Within Boltzmann equation in PET-MAD, on a structure that the potential relaxed and DFT didn't, MoSi2-type OsAl2 (temperature: 300) is found to have a MLIP-BTE fraction of phonon thermal conductivity arising from intermode tunneling at room temperature of 0.00 %, a four-phonon scattering fraction for heat-carrying phonons at room temperature (BTE, MLIP) of 4.0 %, a MLIP-BTE mean free path Λ_50 at 50% thermal conductivity accumulation at room temperature of 66.5 nm, a MLIP lattice thermal conductivity in the a direction at room temperature from the phonon BTE of 24.20 W/mK, a MLIP-based phonon thermal conductivity in the b direction at room temperature from Boltzmann transport theory of 24.20 W/mK and a MLIP-based BTE lattice thermal conductivity along c at room temperature of 19.80 W/mK. Ca2PF (R-3m, #166) was studied in r2SCAN, where its magnetization M equals 0.00 Bohr magnetons per atom.